Simulation summary

We ran r2SCAN, from the Fermi surface on scandium indium nitride (Sc3InN2) (P6_3/mmc) and found that its mean plasma frequency is 4.11 eV.